When rhombohedral V₃Mo₇Se₁₈ (#166) is calculated with r2SCAN (remark: the magnetic order is undecided), the maximum local magnetic moment is 2.40 μB, the magnetisation μ0M is 0.06 T and the magnetic energy difference ΔE = E_other − EFM (lowest-energy other order) is 0.0 meV per magnetic atom.
We ran r2SCAN on orthorhombic MgSnVO₃F₃ (#31) (remark: the magnetic order is undecided) and found that its maximum local magnetic moment is 1.49 μB, its magnetisation μ0M is 0.23 T and its magnetic energy difference ΔE = E_other − EFM (lowest-energy other order) is 0.0 meV per magnetic atom.
When rhombohedral CaCoO₂ (#166) is calculated with r2SCAN, the maximum local magnetic moment is 2.59 μB, the magnetisation μ0M is 0.00 T and the magnetic energy difference ΔE = E_other − EFM (lowest-energy other order) is -1 meV per magnetic atom.
When La4Ir6O19 (I23) is calculated with r2SCAN (remark: the magnetic order is undecided), the maximum local magnetic moment is 0.62 μB, the magnetisation μ0M is 0.06 T and the magnetic energy difference ΔE = E_other − EFM (lowest-energy other order) is -8 meV per magnetic atom.
When tetragonal Ba₃FeMo₂O₉ (#99) is calculated with r2SCAN, the maximum local magnetic moment is 3.70 μB, the magnetisation μ0M is 0.00 T, the abs(P(EF)) is 0.00 % and the magnetic energy difference ΔE = E_other − EFM (lowest-energy other order) is -79.9 meV per magnetic atom.
When K2NiF5 (Pnma) is calculated with r2SCAN+U, the maximum local magnetic moment is 0.92 μB and the magnetic energy difference ΔE = E_other − EFM (lowest-energy other order) is -30 meV per magnetic atom.
When tetragonal MnCrVO₆ (#102) is calculated with r2SCAN+U (remark: the magnetic order is undecided), the maximum local magnetic moment is 2.57 μB, the magnetisation μ0M is 0.00 T and the magnetic energy difference ΔE = E_other − EFM (lowest-energy other order) is -1 meV per magnetic atom.
When HfZr3Mn4Fe16 (P-43m) is calculated with r2SCAN, the maximum local magnetic moment is 3.68 μB, the magnetisation μ0M is 1.69 T, the abs(P(EF)) is 48 % and the magnetic energy difference ΔE = E_other − EFM (lowest-energy other order) is 127 meV per magnetic atom.
We ran r2SCAN on cubic LiY₃C (#221) and found that its maximum local magnetic moment is 0.11 μB, its magnetisation μ0M is 0.00 T and its abs(P(EF)) is 0.00 %.
When hexagonal Sr₃FeVReO₉ (#186) is calculated with r2SCAN, the maximum local magnetic moment is 3.70 μB, the magnetisation μ0M is 0.00 T, the abs(P(EF)) is 0.00 % and the magnetic energy difference ΔE = E_other − EFM (lowest-energy other order) is -14 meV per magnetic atom.
We ran r2SCAN+U on BaCuF4 (I4/mcm) (remark: the magnetic order is undecided) and found that its maximum local magnetic moment is 0.78 μB, its magnetisation μ0M is 0.00 T and its magnetic energy difference ΔE = E_other − EFM (lowest-energy other order) is 0.0 meV per magnetic atom.
When FeCoAl (P3m1) is calculated with r2SCAN, the maximum local magnetic moment is 2.81 μB, the magnetisation μ0M is 1.10 T, the abs(P(EF)) is 38 % and the magnetic energy difference ΔE = E_other − EFM (lowest-energy other order) is 11 meV per magnetic atom.
We ran r2SCAN on L10 MnAl and found that its maximum local magnetic moment is 3.16 μB, its magnetisation μ0M is 0.00 T, its abs(P(EF)) is 0.00 % and its magnetic energy difference ΔE = E_other − EFM (lowest-energy other order) is -48 meV per magnetic atom. In the lab, MnAl (L1_0, P4/mmm) shows a saturation magnetisation of 0.704 T (298 K). In the lab, MnAl (τ, P4/mmm) shows an ordered moment of 1.94 μB (for Mn).
We ran r2SCAN+rVV10 on monoclinic (O₂)SbF₆ (#12) (remark: the magnetic order is undecided) and found that its maximum local magnetic moment is 0.29 μB, its magnetisation μ0M is 0.09 T and its magnetic energy difference ΔE = E_other − EFM (lowest-energy other order) is 0.0 meV per magnetic atom.
When rhombohedral CoIr₂SeS₃ (#166) is calculated with r2SCAN+rVV10, the maximum local magnetic moment is 2.13 μB, the magnetisation μ0M is 0.00 T and the magnetic energy difference ΔE = E_other − EFM (lowest-energy other order) is -87 meV per magnetic atom.
We ran r2SCAN+U on triclinic Y₆Cu₁₁O₂₄ (#2) (remark: the magnetic order is undecided) and found that its maximum local magnetic moment is 0.63 μB, its magnetisation μ0M is 0.03 T and its magnetic energy difference ΔE = E_other − EFM (lowest-energy other order) is -1 meV per magnetic atom.